First-principles data

compound  system  theory  nearest-neighbor Ni-F distance (charge state +2) [Å]  nearest-neighbor Ni-F distance (charge state +1) [Å]  nearest-neighbor Ni-F distance (charge state 0) [Å]  nearest-neighbor Ni-F distance (charge state -1) [Å]
tetragonal magnesium difluoride  interstitial Ni  HSE06  1.90  1.92  1.83  2.17